Q: What does r²SCAN+rVV10 give for the ligand transfer Cl* + Sn(acac)2 → acac* + SnCl(acac), which hands acac to a top Cu atom (originally bonded to 3 Cl) on CuCl (110) surface (surface unit cell of 1.60 nm²) (remark: the product has a lower form; the whole slab distorted, so it may not be the real surface)?
A: The length of the new O-Cu bond in the product is 1.91 Å.